Simulation summary

compound  symmetry  case  theory  remark  result
InZr2N MAX phase  -  -  vdW-DF3-opt2  -  electronic DOS in a window of about ±0.2 eV centered on the Fermi energy 0.415 states/eV per atom
Gd2Cu2GeSn  P-6m2  -  PBEsol  -  formation energy from the elements -0.64 eV per atom
Co4Nb3TaLa2  C222  -  PBEsol  -  mean atomic volume 18.2 Å3/atom
RhAl3S6  R-3  -  PBEsol  -  mean atomic volume 17.2 Å3/atom
MnLaSbO6  P312  -  MACE-MPA-0 (machine-learned potential)  without LO-TO splitting  highest phonon wavenumber at q = 0 (without LO–TO splitting) 663 cm⁻¹
Al2RuPd  Fm-3m  on the lattice of Hf2RuPd  PBEsol  -  electronic DOS in a window of about ±0.2 eV centered on the Fermi energy 0.512 states/eV per atom
Pd2Ta3  I4/mmm  -  r2SCAN  -  out-of-plane (c-axis) ρλ product 20.70 10⁻¹⁶ Ω m²
Al3PtIr2Ti3  P-62m  -  SevenNet-l3i5 (machine-learned potential)  -  bulk modulus B0 167 GPa